Calculated properties

BaSrPd (space group P3m1)
functional: r2SCAN+rVV10
nearest-neighbour bond length d(Sr–Pd): 3.05 angstrom
nearest-neighbour bond length d(Ba–Pd): 3.11 angstrom

RbNpBr6 (space group C2/m)
functional: r2SCAN+rVV10
nearest-neighbour bond length d(Np–Br): 2.67 angstrom
nearest-neighbour bond length d(Rb–Br): 3.72 angstrom

PdAlTe4 (space group C2/m)
functional: r2SCAN+rVV10
nearest-neighbour bond length d(Pd–Te): 2.69 angstrom
nearest-neighbour bond length d(Al–Te): 2.76 angstrom

Na3AlS3 (space group P21/c)
functional: r2SCAN meta-GGA
nearest-neighbour bond length d(Al–S): 2.22 angstrom
nearest-neighbour bond length d(Na–S): 2.76 angstrom